DFT results

Crystal  Space group  Theory  vt (polycrystal) [km s⁻¹]  θD from elastic constants [K]
ordered AlAs0.25Sb0.75  #25  DFT (PBEsol)  2.740  300.9
ordered CsIn0.5Ga0.5Se2  #5  PET-MAD-S 1.6 (machine-learned potential)  1.299  129.8
FeAlGa  #43  DFT (PBEsol)  3.642  519.0
Mg4PAsI2  #10  DFT (r2SCAN)  2.378  272.3
NbMo2  #69  DFT (PBEsol)  3.248  429.9
ordered Hf0.25Zr0.75VGe  #107  PET-OMat-S (machine-learned potential)  2.420  315.9
FeIn2Si  #194  DFT (PBEsol)  1.741  223.9
YScBi2O8  #3  DFT (PBEsol)  2.349  331.0
Na2ZnSiSe2S2  #5  DFT (PBEsol)  2.013  236.0
ordered Mg0.2Cd0.2Zn0.6O  #44  DFT (PBEsol)  2.486  359.5
Pt8AgAu  P2/m  PET-OMat-S (machine-learned potential)  1.523  203.9
Sr2PtAuZn2Si4  #21  PET-OMat-S (machine-learned potential)  2.485  307.9